transition state for gas-phase ligand exchange between TaF5 and SiH2I2 to give TaF4I and SiH2FI, along the singlet reaction coordinate; ωB97X-D3(BJ); Ta···F separation in the bond undergoing cleavage 2.11 Å; Ta–F Mayer BO (bond being broken) 0.42; Si···I separation in the bond undergoing cleavage 2.76 Å; Si–I Mayer BO (bond being broken) 0.60; Ta···I separation in the nascent bond 2.80 Å; Mayer bond order of the incipient Ta···I bond 0.68